Calculated properties

Formula & Case & Functional & Remark & Shortest bond length N-Ti [Å] & Longest bond length N-Ti [Å] & Bond length N-B (to the adsorbate) [Å] \\
\hline
NH/TiN(111) (1 ML, bulk-continuation N sites) & surface N atom (bonded to 3 Ti, and to B of the adsorbate; 0.1 Å above the adsorbate-free surface's top heavy atom) beside the adsorbed product of the step N-H* + BCl3 → N-BCl2* + HCl, adsorbed at an areal density of 1.08/nm² & r2SCAN+rVV10 & an idealized termination; the product may have lower forms & 2.11 & 2.12 & 1.37 \\